Computed values

PBEsol gives Co substituting for Ge in Y5Ge3 (space group P63/mcm) (8.33% Co) a DOS within ~0.4 eV of EF of 0.717 states/eV per atom.

PBEsol predicts that Zr6MnS2 (space group P31m) has a DOS within ~0.4 eV of EF of 0.849 states/eV per atom, a spin polarisation near the Fermi level of -0.80 % and a maximum local spin moment of 0.282 Bohr magnetons.